At the r2SCAN+rVV10 level, a Ni monomer at a close-packed step on Ag(100) (remark: the adatom is metastable, as it's lower once it enters or rearranges the surface; functionals disagree on its spin) shows a distance to the nearest Ag atom at the step's foot of 2.54 angstrom, a net Bader charge at the bottom of the step of 0.11 e and a Hirshfeld spin moment, absolute value, at the step's foot of 1.01 μ_B.